compound  case  theory  Rh-C distance in the transition state (breaking bond) [Å]  magnitude of the transition state's imaginary frequency (rigid slab) [cm-1]  net Bader charge on the adsorbate in the transition state [e]  zero-point correction to the forward barrier [eV]
reaction Rh(CO)* → Rh* + CO* on Si-terminated MnP-type RhSi(011) (axes b < a < c) precovered with 2.5 Cl per nm²  1.58 nm² cell  rev-vdW-DF2  2.66  33  -0.56  -0.02